formula, space group, case, theory, remark, result, measured
NiTi2, "Fm-3m, cubic", -, RPBE, without LO-TO splitting, highest-frequency Γ mode without LO–TO splitting 245 cm^-1, -
rock-salt NaF, -, (111)-plane biaxial strain: +2%, PBE0@PBE, -, computed Eg (direct) 8.831 eV, unstrained NaF (Fm-3m): band gap = 11.0 eV